Computed values

RPBE run on WReGa (space group P4/nmm, tetragonal), (001)-oriented surface, slab: large finished: H adsorption energy (RPBE) = -0.40 eV, Cl adsorption energy (RPBE) = -1.32 eV, hydrogen adsorption energy minus chlorine adsorption energy calculated with the RPBE functional = 0.91 eV
RPBE run on Ti3TaC4 (space group Pm-3m, cubic), (100)-oriented surface, slab: large finished: H adsorption energy (RPBE) = -0.26 eV
RPBE run on Ni21B6Sb2 (space group Fm-3m, cubic), (100)-oriented surface finished: H adsorption energy (RPBE) = -0.49 eV, ΔE_OH* (RPBE) = -0.47 eV, energy of adsorption of H minus that of OH using the Hammer–Hansen–Nørskov revised PBE (RPBE) functional = -0.02 eV
RPBE run on Rh8CdZn7Sb8 (space group R-3m), (0001) surface (remark: relaxed again to a volume 8% larger than its try's) finished: H adsorption energy (RPBE) = -0.01 eV
RPBE run on Hf2TiN3 (space group P-3m1, trigonal), (10-12)-oriented surface, slab: large finished: H adsorption energy (RPBE) = -0.44 eV
RPBE run on Ru5Os3PdPt (space group Pm, monoclinic), (001)-oriented surface (remark: relaxed again to a volume 8% larger than its try's) finished: H adsorption energy (RPBE) = -0.17 eV
RPBE run on CuGeAsTe (space group R3m, rhombohedral), (0001)-oriented surface (remark: relaxed again to a volume 9% larger than its try's) finished: H adsorption energy (RPBE) = 0.18 eV, ΔE_CO* (RPBE) = -0.67 eV, energy of adsorption of H minus that of CO using the Hammer–Hansen–Nørskov revised PBE (RPBE) functional = 0.85 eV
RPBE run on Ir5Pt6Cu4 (space group P3m1, trigonal), (0001)-oriented surface finished: H adsorption energy (RPBE) = -0.22 eV, ΔE_OOH* (RPBE) = 4.16 eV, energy of adsorption of H minus that of OOH using the Hammer–Hansen–Nørskov revised PBE (RPBE) functional = -4.38 eV
RPBE run on L21 Co2MnGe, (110)-oriented surface finished: H adsorption energy (RPBE) = -0.74 eV
RPBE run on Hf3PdSb7 (space group Pmm2, orthorhombic), (100)-oriented surface finished: H adsorption energy (RPBE) = -0.16 eV, N adsorption energy (RPBE) = -0.19 eV, hydrogen adsorption energy minus nitrogen adsorption energy calculated with the RPBE functional = 0.02 eV
RPBE run on Cu3Sn (space group P6_3/mmc, hexagonal), (10-10)-oriented surface, slab: large finished: H adsorption energy (RPBE) = -0.12 eV, ΔE_CH3* (RPBE) = 0.85 eV, energy of adsorption of H minus that of CH3 using the Hammer–Hansen–Nørskov revised PBE (RPBE) functional = -0.96 eV
RPBE run on Ti2NS2 (space group P-3m1, trigonal), (0001)-oriented surface, slab: large finished: H adsorption energy (RPBE) = 0.59 eV
RPBE run on Ru9Zn7Sb8 (space group Fm-3m, cubic), (311)-oriented surface finished: H adsorption energy (RPBE) = -0.65 eV, S adsorption energy (RPBE) = -2.26 eV, hydrogen adsorption energy minus sulfur adsorption energy calculated with the RPBE functional = 1.60 eV
RPBE run on Co2NiSn3 (space group Cmmm, orthorhombic), (001)-oriented surface finished: H adsorption energy (RPBE) = -0.75 eV
RPBE run on MnAg5In2 (space group Pmm2, orthorhombic), (001)-oriented surface, slab: large finished: H adsorption energy (RPBE) = 0.11 eV
RPBE run on CuMoSBr (space group P6_3/m, hexagonal), (10-10)-oriented surface, slab: large (remark: relaxed again to a volume 10% larger than its try's) finished: H adsorption energy (RPBE) = 0.05 eV